DFT results

According to PBEsol+D3(BJ), a substitutional hydrogen impurity at the oxygen site (H_O) (site 1 of 2) in SiO2 (space group #72) (substituted fraction x = 1/36) has a net spin moment of the cell of 1 μB and a largest spin moment on one atom of 0.268 μB. At the DFT (PBEsol) level, neutral antisite lanthanum on the gold sublattice (La_Au) (5-fold site) in LaAu2Ge2 (space group #129) (30-atom cell, chemical potentials of the pure elements) shows a defect formation energy of 2.28 eV. According to WC, a (101)-oriented surface of Ta5W (space group #123) (12.4 Å slab) has a density of states within about 0.2 eV of the Fermi level of 1.102 states/eV per atom. At the hybrid DFT (HSE06) level, a substitutional lanthanum impurity at the calcium site (La_Ca) in Ca2Rh4InGa3 (space group #21) (substituted fraction x = 1/6) shows a density of states within about 0.4 eV of the Fermi level of 0.340 states/eV per atom. According to hybrid DFT (HSE06), a (100)-oriented surface of AgAlS2 (space group #33) (13.2 Å slab) has a mean distance to the nearest neighbour of 2.289 Å, a distance between the film's outermost nuclei of 11.76 Å and a shortest distance between two atoms of 2.167 Å. According to HISS, a substitutional manganese impurity at the niobium site (Mn_Nb) in NbRh (space group #123) (substituted fraction x = 1/16) has a density of states within about 0.4 eV of the Fermi level of 0.503 states/eV per atom. According to hybrid DFT (HSE06), V substituting for Ti in Ti2WGe2 (space group P4/mbm) (1 in 12) has a density of states within about 0.4 eV of the Fermi level of 0.345 states/eV per atom. According to DFT (PBEsol), KSrSb (space group #194) has a hole mass (harmonic mean over directions) of 0.141 m_e, a shear modulus (Hill average) of 17.69 GPa, a Young's modulus (Hill average) of 43.53 GPa, an elastic constant C11 of 52.34 GPa and an elastic constant C12 of 22.72 GPa. At the AM05 level, a neutral Li interstitial in AgTlSnF6 (space group P312) (27-atom cell, from the pure elements) (remark: doubtful: it includes the strain energy of another functional's geometry) shows a defect formation energy of -1.80 eV. According to DFT (PBEsol), a (110)-oriented surface of YZr4Ru5 (space group #123) (4.6 Å slab) has a surface energy of 2.04 J/m². At the r2SCAN50 level, a substitutional tin impurity at the gallium site (Sn_Ga) in AgZn2GaSe4 (space group #6) (substituted fraction x = 1/4) shows a calculated gap between filled and empty levels of 2.270 eV, a net spin moment of the cell of 1 μB and a largest spin moment on one atom of 0.180 μB. At the DFT (PBEsol) level, MgSc3Ru2 (space group #123) shows a density of states within about 0.4 eV of the Fermi level of 0.574 states/eV per atom. At the DFT (PBEsol) level, a substitutional selenium impurity at the phosphorus site (Se_P) in In3GaPSb3 (space group #160) (substituted fraction x = 1/4) shows a substitution energy of -0.35 eV. According to DFT (r2SCAN), a neutral ruthenium vacancy (V_Ru) (next to 8 Al) in TiRu3Al2 (space group #123) (24-atom cell, chemical potentials of the pure elements) has a defect formation energy of 1.62 eV. According to DFT (r2SCAN), a substitutional nickel impurity at the zinc site (Ni_Zn) in chalcopyrite ZnGeP2 (space group #122) (substituted fraction x = 1/8) has a substitution energy of 0.81 eV. According to rVV10, a sheet of CdPSe2S (space group C2/m) (2 layers) has a hole mass (harmonic mean over directions) of 0.581 m_e.